First-principles data

2H-CuFeO2; r²SCAN; calculated direct gap E_g^dir 0.74 eV
Se4TeTl2 (Cmcm); HSE06; calculated direct gap E_g^dir 0.92 eV; calculated electronic band gap E_g with SOC included 0.72 eV
MoO5V (P4/n); HSE06+D3; calculated direct gap E_g^dir 1.74 eV; crystal density 4.19 g/cc [measured: optical gap 0.9 eV (direct allowed extrapolation, lower of two edges, photoacoustic spectroscopy)]
O6P2Pb (P-1); r²SCAN+rVV10; calculated direct gap E_g^dir 5.22 eV
LiMnO6Si2 (C2/c); r²SCAN; calculated direct gap E_g^dir 1.51 eV
AgAl2NaS4 (I-4); HSE06; calculated direct gap E_g^dir 3.83 eV
MnO2 (I4/m); HSE06; calculated direct gap E_g^dir 3.15 eV; crystal density 4.34 g/cc [measured: density 4230 kg/m³ (cryptomelane, α); MnO2 (pyrolusite, P42/mnm): band gap 0.25 eV]
Mn2S6O21 (R3); r²SCAN; calculated direct gap E_g^dir 1.40 eV